{"formula": "WPI", "sg": "No. 187", "xc": "LDA", "formation energy [eV per atom]": 0.12}